Fe2Pt3Pd7 (space group C2/m); PBEsol; volume per atom 14.3 Å3/atom
magnesium germanium nitride (MgGeN$_2$) (space group R-3m, No. 166); HSE06+BSE; index of refraction n at a wavelength of 589 nm accounting for electron-hole attraction 2.497
C$_{10}$H$_8$I$_2$N$_2$Pt (space group C2/c, No. 15); r2SCAN+rVV10; ΔH$_f$ -0.10 eV per atom
CrPd$_8$ (space group I4/mmm, No. 139), ↑↓↑↓ spin stacking of (110) planes; HSE06; N(E) within ~0.4 eV of E$_F$ 0.673 states/eV per atom; maximum site-projected spin moment 3.476 Bohr magnetons